Simulation summary

- Na₃CrO₄ (sodium chromium oxide) (I4̄2m, No. 121): r²SCAN+rVV10 (remark: the magnetic order is undecided) highest magnetic moment on any atom 0.76 μ_B, spontaneous magnetization 0.10 T, FM stabilisation energy against the most favourable competing order 0.0 meV per magnetic atom
- CeAs5 (P21/m): r2SCAN meta-GGA (remark: the magnetic order is undecided) highest magnetic moment on any atom 0.98 μ_B, spontaneous magnetization 0.00 T, absolute value of the spin polarization at EF 0.0 %, FM stabilisation energy against the most favourable competing order -1 meV per magnetic atom